Simulation summary

r2SCAN meta-GGA run on chromium diarsenide in C2/m, monoclinic finished: volume per atom = 17 Å³/atom